DFT results

Crystal  Theory  Remark  Result
F diffusion along the Σ13 (431)[-111] symmetric tilt grain boundary in bcc W  RPBE  the same calculation in r2SCAN missed its lab check  energy of the substitutional F above the most stable state of F there 0.50 eV; energy of the interstitial F above the most stable state of F there 0.00 eV
GB diffusion of F in fcc Ir, Σ9 (114)[11̄0] symmetric tilt boundary  DFT (PBEsol)  the same calculation in r2SCAN missed its lab check  energy of the substitutional F above the most stable state of F there 0.00 eV; energy of the pair of substitutional F and a vacancy on Ir sites above the most stable state of F there 0.75 eV; energy of the interstitial F above the most stable state of F there 0.57 eV